Computed values

intermetallic CoNi in Pmma, No. 51, (100) facet | r²SCAN | work function Φ: 5.02 eV
strontium nickel iridium arsenide Sr3Ni4Ir2As6 in Immm, No. 71, (011) facet, spin polarisation off | r²SCAN | work function Φ: 3.84 eV
intermetallic ReOs3Ir3 in P63/m, No. 176, (0001) facet | r²SCAN | work function Φ: 5.45 eV
intermetallic RbHf2Ta5Bi in P4/nmm, No. 129, (001) facet | r²SCAN+rVV10 | work function Φ: 2.00 eV
intermetallic TaGaSn in P4/nmm, No. 129, (001) facet | r²SCAN | work function Φ: 4.15 eV
intermetallic LaNiSn2 in Cmcm, No. 63, (131) facet, spin polarisation off | r²SCAN | work function Φ: 3.85 eV
La2BC in C2/m, No. 12, (10-1) facet | r²SCAN | work function Φ: 2.54 eV
LaCo3Pt2 in P6/mmm, (11-20) surface | r²SCAN | work function Φ: 3.71 eV